Calculated properties

r²SCAN gives ZnPt₃Ni₂ [No. 123] an electronic density of states at the Fermi level N(EF) of 0.75 per eV per atom.
r²SCAN gives PtIrSi₂ [No. 26] an electronic density of states at the Fermi level N(EF) of 0.13 per eV per atom.
r²SCAN gives PtRh₂Mg₂Sc₅ [No. 127] an electronic density of states at the Fermi level N(EF) of 0.88 per eV per atom.
r²SCAN gives SrRh2SiAs [I4mm] an electronic density of states at the Fermi level N(EF) of 0.53 per eV per atom.